{"compound": "Sr2Ca3Zn4", "space_group": "P21/c, no. 14", "method": "r²SCAN", "g(E_F) [per eV per atom]": 0.94}
{"compound": "CuAuGa2Te4", "space_group": "I-42m, no. 121", "method": "r2SCAN+rVV10", "g(E_F) [per eV per atom]": 0.013}
{"compound": "Ni2PdSe6", "space_group": "C2/m, no. 12", "method": "r2SCAN+rVV10", "g(E_F) [per eV per atom]": 0.42}
{"compound": "YbFeRhGe2", "space_group": "I-4m2, no. 119", "method": "r²SCAN", "g(E_F) [per eV per atom]": 0.56}
{"compound": "Hf2TaCo2", "space_group": "Immm, no. 71", "method": "r²SCAN", "g(E_F) [per eV per atom]": 0.87}
{"compound": "CaRu2Al2B", "space_group": "P4/mmm, no. 123", "method": "r²SCAN", "g(E_F) [per eV per atom]": 0.36}
{"compound": "La2Ni3Cu", "space_group": "Fmmm, no. 69", "method": "r²SCAN", "g(E_F) [per eV per atom]": 0.51}
{"compound": "NbWMo2B4", "space_group": "Amm2, no. 38", "method": "r²SCAN", "g(E_F) [per eV per atom]": 0.37}
{"compound": "RuPd4", "space_group": "I4/m, no. 87", "method": "r²SCAN", "g(E_F) [per eV per atom]": 1.04}
{"compound": "YHf2N3", "space_group": "P-3m1, no. 164", "method": "r²SCAN", "g(E_F) [per eV per atom]": 0.25}
{"compound": "Mg2Ru5GeSi2", "space_group": "P4/mbm, no. 127", "method": "r²SCAN", "g(E_F) [per eV per atom]": 0.45}
{"compound": "Sc3Ni4", "space_group": "R-3, no. 148", "method": "r²SCAN", "g(E_F) [per eV per atom]": 0.49}
{"compound": "Y3Rh2Ge4", "space_group": "C2/m, no. 12", "method": "r²SCAN", "g(E_F) [per eV per atom]": 0.51}
{"compound": "AcIrZn", "space_group": "P63/mmc", "method": "r²SCAN", "g(E_F) [per eV per atom]": 0.56}
{"compound": "orthorhombic BaNi2P4", "method": "r²SCAN", "g(E_F) [per eV per atom]": 0.27}
{"compound": "BaAg2F5", "space_group": "C2/m, no. 12", "method": "r2SCAN+rVV10", "g(E_F) [per eV per atom]": 0.21}